First-principles data

When F3O2V2 in No. 2 is calculated with r2SCAN+U, the mean field temperature is 196 K, the Curie Weiss temperature is 127 K and the magnon bandwidth is 158 meV. When CoCu2Pt9 in No. 123 is calculated with r2SCAN, the calculated band gap with spin-orbit coupling is 0.00 eV.